DFT results

r2SCAN+rVV10 predicts that Cs2LiSbBr6 (Fm-3m) has a highest zero-field quadrupole resonance frequency of the Br nuclei of 95.2 MHz.